Computed values

CsRbNaScF6 [P4/nmm] was studied in PET-MAD-S 1.6 (machine-learned potential), where its average volume per atom equals 16.4 Å3/atom.